At the r2SCAN+D3(BJ) level, NbBiTe4 (#11) shows a lattice constant a of 6.783 Å, a lattice constant b of 3.732 Å, a lattice constant c of 14.24 Å, a density of 7.483 g/cm³, a mean distance to the nearest neighbour of 2.860 Å and a β of the conventional cell of 90.69 °.

At the PW91 level, Al3LiGd (#107) shows a magnetic moment of 1.41 μB/atom.

At the PET-OMat-S (machine-learned potential) level, Al3CuPd3Pt (#99) (remark: without LO-TO splitting) shows a highest zone-center phonon of 308 cm-1.

According to PBE+D3(BJ), HgO (#154) (-0.75% (0001) biaxial strain) has an energy relative to the unstrained cell of 0.488 meV/atom and a mean in-plane stress, positive in tension of -0.398 GPa.

At the PBEsol level, V2GeO4F2 (Pnma) (-1% biaxial strain in the (100) plane) shows a largest spin moment on one atom of 1.455 μB, an energy relative to the unstrained cell of 1.033 meV/atom and a mean in-plane stress, positive in tension of -1.597 GPa.

Experiment gives HfO2 (phase not stated) a band gap of 5.6 eV (approximate, gate dielectric). According to HSE06@PBE, rutile HfO2 ((001) in-plane biaxial strain of +1.6%, no out-of-plane cell relaxation) has a theoretical band gap of 5.72 eV.

According to PW91, GaCr2C MAX phase (#194) (under uniaxial strain of -1.5% in the [1-100] direction) has a density of states within about 0.2 eV of the Fermi level of 0.794 states/eV per atom.

According to PBEsol, rhombohedral BiAlO3 (R3c) (-1.2% uniaxial strain along [0001]) (remark: doubtful) has a longest distance from O to its first shell of neighbours of 1.962 Å.

At the PW91 level, Ti6BSi2 (#189) (+1.5% [1-100]/[0001] shear strain) (remark: doubtful: it includes the strain energy of another functional's geometry) shows an energy relative to the unstrained cell of 1.247 meV/atom.

At the r2SCAN level, NbTaSe5 (#63) shows a lattice constant a of 9.629 Å, a lattice constant b of 11.89 Å, a lattice constant c of 9.646 Å, a density of 4.023 g/cm³, a mean distance to the nearest neighbour of 2.437 Å and a shortest distance from Nb to its first shell of neighbours of 2.404 Å.

At the MACE-MPA-0 (machine-learned potential) level, Ga2YLaO6 (#123) shows an elastic constant C44 of 93.61 GPa.

At the r2SCAN level, CuPt-ordered InGaP2 (R3m) shows a density of 4.459 g/cm³, a mean distance to the nearest neighbour of 2.409 Å, a lattice constant a of 4.013 Å, a lattice constant c of 19.74 Å and a mean distance from the P site to its 4 nearest neighbours of 2.463 Å.

According to HSE06@PBE, NaBS2 (R3m) has a theoretical band gap of 1.50 eV.

At the revTPSS level, B2 AlCo (#221) shows a volume of 11.2 Å³/atom.

Measurements on unstrained WO3 (P21/c) find an electron mass of 0.9 m_e (298 K, approximate value). At the PBE level, h-WO3 (#191) (+1.5% [11-20]/[1-100] shear strain) shows an electron effective mass of 0.26 m_e.

As measured, unstrained NaH (Fm-3m) has a density of 1.39 g/cm³ (relative density). At the PBEsol level, NaH (#225) (under uniaxial strain of +2.4% in the [001] direction) shows a density of 1.428 g/cm³, a mean distance to the nearest neighbour of 2.385 Å, a shortest distance from Na to its first shell of neighbours of 2.385 Å, a longest distance from Na to its first shell of neighbours of 2.453 Å and a mean transverse strain of -0.469 %.